HSE06 (partly with r2SCAN force constants) + T-matrix and Boltzmann transport gives a sodium dopant on a zinc site in wurtzite ZnO (space group No. 186) (q = -1, without phonon-carrier scattering, orientational average) (remark: the same calculation in r2SCAN missed its lab check on dopants that give free carriers; the defect's scattering is probably a little low) a lattice heat conductivity for 1 × 10¹⁷ defects per cubic centimetre at 300 K of 54.1 W/m·K, a lattice thermal conductivity (LTC) with 1 × 10^18 defects/cm^3 at T = 300 K of 54.0 W/m·K, a lattice heat conductivity for 1 × 10¹⁹ defects per cubic centimeter at 300 K of 53.0 W/m·K, a k_ph (300 K, defect conc. 1e20 cm⁻³) of 45.1 W/m·K and a κ_lat(300 K) at a defect concentration of 1×10²¹ cm⁻³ of 22.7 W/m·K. PBE0-D3(BJ)/SMD//B3LYP-D4 with no outer waters gives the aqueous conversion of [Ba(C3H2O4)(H2O)6] (distorted dodecahedral, singlet, ligand bound by 2 carboxyl O) to [Ba(C3H2O4)(H2O)7] (square antiprismatic, singlet, ligand bound by 1 carboxyl O) (balanced by liquid water; ligand, in any protonation state: malonate) (remark: not checked against measurements) a standard Gibbs free energy change at 25 °C of 5.0 kJ/mol. HSE06-D3//r2SCAN+rVV10 gives CF2 adsorbed on hydroxylated anatase TiO2(001), with 4.7 terminal OH per nm² (coverage 0.78 per nm², intact) (remark: not checked against measurements; the program warned about an electronic state; the gap nearly closes, so it's sensitive to the cell and method; the real surface's reconstruction is left out; a bond of the surface opens) an adsorption energy, defined as E(adsorbate/surface) − E(surface) − E(free adsorbate) of -0.98 eV. TASK gives interstitial H near the interface of HfO2 on In-terminated InP(001) (0.1 Å into the amorphous HfO2 from interface 2, the lower cation-terminated (001) face of InP against HfO2, bonded to 1 O at charge +1, bonded to 1 O at charge -1) (remark: one site in one model; a metastable level in HSE06; includes a wider rearrangement of the stack; the H stays a proton, with its electrons on the stack's own atoms; the same calculation in HSE06 missed its lab check) an energy of the 0/-1 transition level relative to the valence-band edge of InP of 0.86 eV.